Simulation summary

r2SCAN run on C in place of Si at the interface of C49-TiSi2(131) on Si(111), 0.65×10¹⁴ per cm² (remark: another sort of site lies lower; an idealized interface; this method failed its lab check) finished: interface segregation energy E_seg with respect to bulk Si = -0.39 eV, interface segregation energy relative to bulk C49-TiSi₂ = -1.00 eV, change in the conduction-band Schottky barrier with dopant segregation (doped − undoped) = -0.01 eV
r2SCAN run on Be_Ge at the GaAs/Ge(001) heterointerface, 0.78×10¹⁴ cm⁻² finished: interface segregation energy E_seg with respect to bulk Ge = -0.66 eV
r2SCAN run on Al in place of Si at the interface of Er3Si5(0001) on Si(111), 0.65×10¹⁴ per cm² (remark: the reference site may not be converged; an idealized interface; this method failed its lab check) finished: interface segregation energy E_seg with respect to bulk Si = -0.84 eV, energy of segregation to the interface from within Er₃Si₅ = 0.03 eV
r2SCAN run on P_As at the Pd(001)/GaAs(001) interface, 0.78×10¹⁴ cm⁻² (remark: an idealized interface; this method failed its lab check on Si and Ge) finished: energy of segregation to the interface from within GaAs = -0.05 eV, change in the conduction-band Schottky barrier with dopant segregation (doped − undoped) = -0.01 eV
HSE06 run on Ga in place of Si at the interface of SiO2 on Si(001), abrupt model, 1.69×10¹⁴ per cm² (remark: a nearly equal site gives another shift; an idealized interface; this method failed its lab check) finished: interface segregation energy E_seg with respect to bulk Si = -0.10 eV
r2SCAN run on NiSi₀.₅Ge₀.₅(010)/Si₀.₅Ge₀.₅(001) interface with Bi substituted for Ge or Si, 0.81×10¹⁴ cm⁻² (remark: the reference site may not be converged; an idealized interface; this method failed its lab check) finished: energy of segregation to the interface from within Si₀.₅Ge₀.₅ = -0.89 eV, energy of segregation to the interface from within NiSi₀.₅Ge₀.₅ = -1.11 eV
r2SCAN run on substitutional S on the N site at the Pt(311)/GaN(101̄0) interface, 2.02×10¹⁴ cm⁻² (remark: the reference site may not be converged; a lone dopant may differ; an idealized interface; this method failed its lab check on Si and Ge) finished: energy of segregation to the interface from within GaN = -2.64 eV
HSE06 run on Sn replacing Ge or Si at the interface between Ge and the Si(111) substrate, 1.95×10¹⁴ cm⁻² finished: interface segregation energy E_seg with respect to bulk Si = -0.07 eV, interface segregation energy E_seg with respect to bulk Ge = -0.10 eV, transfer energy from bulk Si to bulk Ge = 0.03 eV, band offset shift (Ge − Si) = -0.01 eV
r2SCAN run on C occupying the Si site at the SiO₂/Si(001) boundary, abrupt model, 1.69×10¹⁴ cm⁻² (remark: an idealized interface; this method failed its lab check) finished: interface segregation energy E_seg with respect to bulk Si = -0.86 eV, dopant-induced potential step at the SiO₂/Si interface (positive when SiO₂ bands rise relative to Si) = -0.05 eV
r2SCAN run on Sb_Ge or Sb_Si substitutional defect at the CoSi₂(001)/Si₀.₅Ge₀.₅(001) interface, 0.81×10¹⁴ cm⁻² (remark: a nearly equal site gives another shift; the contact is strongly strained; an idealized interface; this method failed its lab check) finished: energy of segregation to the interface from within Si₀.₅Ge₀.₅ = -0.50 eV, energy of segregation to the interface from within CoSi₂ = -0.70 eV
HSE06 run on substitutional Cd on the Ga or In site at the In₀.₂₅Ga₀.₇₅N/GaN(0001) heterointerface, 2.85×10¹⁴ cm⁻² (remark: a nearly equal site gives another shift) finished: energy of segregation to the interface from within GaN = -0.21 eV, energy of segregation to the interface from within In₀.₂₅Ga₀.₇₅N = 0.05 eV, partitioning energy (bulk In₀.₂₅Ga₀.₇₅N minus bulk GaN) = -0.26 eV, change in the band discontinuities ΔE_v and ΔE_c (In₀.₂₅Ga₀.₇₅N minus GaN) = 0.30 eV
HSE06 run on C_Si at the NiSi(100)/Si(111) interface, 1.3×10¹⁴ cm⁻² (remark: another sort of site lies lower; the contact is strongly strained; an idealized interface; the same calculation in r2SCAN failed its lab check) finished: interface segregation energy E_seg with respect to bulk Si = -0.29 eV, energy of segregation to the interface from within NiSi = -2.61 eV, partitioning energy (bulk NiSi minus bulk Si) = 2.32 eV
HSE06 run on F as an interstitial at the interface of NiSi2(110) on Si(110), 1.59×10¹⁴ per cm² (remark: another sort of site lies lower; a lone dopant may differ; an idealized interface; the same calculation in r2SCAN failed its lab check) finished: interface segregation energy E_seg with respect to bulk Si = -0.89 eV, energy of segregation to the interface from within NiSi₂ = -1.99 eV, partitioning energy (bulk NiSi₂ minus bulk Si) = 1.10 eV, change in the conduction-band Schottky barrier with dopant segregation (doped − undoped) = -0.21 eV
HSE06 run on La in place of Co at the interface of CoSi2(110) on Si(110), 1.59×10¹⁴ per cm² (remark: another sort of site lies lower; the contact is strongly strained; a lone dopant may differ; an idealized interface; the same calculation in r2SCAN failed its lab check) finished: energy of segregation to the interface from within CoSi₂ = -2.58 eV
r2SCAN run on Ti₅Si₃(0001)/Si₀.₅Ge₀.₅(111) interface with Sn substituted for Ge or Si, 0.63×10¹⁴ cm⁻² (remark: another sort of site lies lower; the contact is strongly strained; an idealized interface; this method failed its lab check) finished: energy of segregation to the interface from within Si₀.₅Ge₀.₅ = -0.55 eV, energy of segregation to the interface from within Ti₅Si₃ = -0.83 eV
HSE06 run on magnesium substituted for germanium or silicon at the interface of Si₀.₇₅Ge₀.₂₅ grown on Si(110), 1.19×10¹⁴ cm⁻² (remark: another sort of site lies lower; the alloy is an ordered stand-in) finished: interface segregation energy E_seg with respect to bulk Si = -0.26 eV, energy of segregation to the interface from within Si₀.₇₅Ge₀.₂₅ = 0.04 eV, partitioning energy (bulk Si₀.₇₅Ge₀.₂₅ minus bulk Si) = -0.30 eV
r2SCAN run on S_Ge at the NiGe(101)/Ge(111) interface, 0.9×10¹⁴ cm⁻² (remark: an idealized interface; this method failed its lab check) finished: interface segregation energy E_seg with respect to bulk Ge = -3.02 eV, energy of segregation to the interface from within NiGe = -1.53 eV, change in the conduction-band Schottky barrier with dopant segregation (doped − undoped) = -0.05 eV
r2SCAN run on interfacial B impurity on an silicon lattice site, TiC(111) on 4H-SiC(0001̄), 3.05×10¹⁴ cm⁻² (remark: the reference site may not be converged; a lone dopant may differ; an idealized interface; this method failed its lab check on Si and Ge) finished: E_seg (bulk 4H-SiC → interface) = -1.61 eV
HSE06 run on Mo(110) contact on 4H-SiC(0001) with Si replaced by B at the interface, 1.22×10¹⁴ cm⁻² (remark: the reference site may not be converged; a lone dopant may differ; an idealized interface; the same calculation in r2SCAN failed its lab check on Si and Ge) finished: E_seg (bulk 4H-SiC → interface) = -1.42 eV
r2SCAN run on Sn in place of In at the interface of TiN(001) on InP(001), 0.72×10¹⁴ per cm² (remark: the reference site may not be converged; an idealized interface; this method failed its lab check on Si and Ge) finished: energy of segregation to the interface from within InP = -0.43 eV
HSE06 run on O in place of As at the interface of Al0.25Ga0.75As on GaAs(001), 1.56×10¹⁴ per cm² finished: energy of segregation to the interface from within GaAs = -0.53 eV, energy of segregation to the interface from within Al₀.₂₅Ga₀.₇₅As = -0.01 eV, partitioning energy (bulk Al₀.₂₅Ga₀.₇₅As minus bulk GaAs) = -0.52 eV
r2SCAN run on Be in place of Al or Ga at the interface of Al0.25Ga0.75N on GaN(0001), 2.85×10¹⁴ per cm² finished: energy of segregation to the interface from within GaN = 0.00 eV, energy of segregation to the interface from within Al₀.₂₅Ga₀.₇₅N = -0.04 eV, partitioning energy (bulk Al₀.₂₅Ga₀.₇₅N minus bulk GaN) = 0.05 eV
HSE06 run on TiN(111)/GaN(101̄0) interface with Ge substituted for Ga, 3.03×10¹⁴ cm⁻² (remark: a nearly equal site gives another shift; the reference site may not be converged; a lone dopant may differ; an idealized interface; the same calculation in r2SCAN failed its lab check on Si and Ge) finished: energy of segregation to the interface from within GaN = -1.91 eV
HSE06 run on Al(001) contact on Si(001) with interfacial Si replaced by B, 1.69×10¹⁴ cm⁻² (remark: the contact is strongly strained; a lone dopant may differ; an idealized interface; the same calculation in r2SCAN failed its lab check) finished: interface segregation energy E_seg with respect to bulk Si = -0.75 eV
HSE06 run on F as an interstitial at the interface of C49-TiSi2(131) on Si(111), 1.3×10¹⁴ per cm² (remark: another sort of site lies lower; a lone dopant may differ; an idealized interface; the same calculation in r2SCAN failed its lab check) finished: interface segregation energy E_seg with respect to bulk Si = -1.58 eV, interface segregation energy relative to bulk C49-TiSi₂ = -3.93 eV, impurity energy difference between bulk C49-TiSi₂ and bulk Si, E(C49-TiSi₂) − E(Si) = 2.35 eV, change in the conduction-band Schottky barrier with dopant segregation (doped − undoped) = -0.17 eV
r2SCAN run on Se in place of As at the interface of Pd(001) on GaAs(001), 1.56×10¹⁴ per cm² (remark: the reference site may not be converged; a lone dopant may differ; an idealized interface; this method failed its lab check on Si and Ge) finished: energy of segregation to the interface from within GaAs = -1.08 eV
r2SCAN run on Pt in place of Co at the interface of CoSi2(001) on Si(001), sevenfold, 0.84×10¹⁴ per cm² (remark: the contact is strongly strained; an idealized interface; this method failed its lab check) finished: energy of segregation to the interface from within CoSi₂ = -0.39 eV
HSE06 run on PtSi(001)/Si(001) interface with Zr substituted for Pt, 0.84×10¹⁴ cm⁻² (remark: an idealized interface; the same calculation in r2SCAN failed its lab check) finished: energy of segregation to the interface from within PtSi = -1.62 eV, change in the conduction-band Schottky barrier with dopant segregation (doped − undoped) = -0.14 eV
r2SCAN run on B in place of Si at the interface of SiO2 on Si(001), model with a dimer, 1.69×10¹⁴ per cm² (remark: an idealized interface; this method failed its lab check) finished: interface segregation energy E_seg with respect to bulk Si = -0.21 eV
r2SCAN run on In_Si at the Sc₃Si₅(112̄0)/Si(001) interface, 0.56×10¹⁴ cm⁻² (remark: the reference site may not be converged; an idealized interface; this method failed its lab check) finished: interface segregation energy E_seg with respect to bulk Si = -0.95 eV, energy of segregation to the interface from within Sc₃Si₅ = 0.05 eV
HSE06 run on Al_Ge or Al_Si substitutional defect at the CoSi₂(001)/Si₀.₅Ge₀.₅(001) interface, 1.62×10¹⁴ cm⁻² (remark: the contact is strongly strained; an idealized interface; the same calculation in r2SCAN failed its lab check) finished: energy of segregation to the interface from within Si₀.₅Ge₀.₅ = -1.05 eV, energy of segregation to the interface from within CoSi₂ = -0.35 eV, partitioning energy (bulk CoSi₂ minus bulk Si₀.₅Ge₀.₅) = -0.71 eV
r2SCAN run on Ge-doped type-A CoSi₂/Si(111) interface (Ge on Si site), 0.65×10¹⁴ cm⁻² (remark: the contact is strongly strained; an idealized interface; this method failed its lab check) finished: interface segregation energy E_seg with respect to bulk Si = -0.01 eV, energy of segregation to the interface from within CoSi₂ = -0.65 eV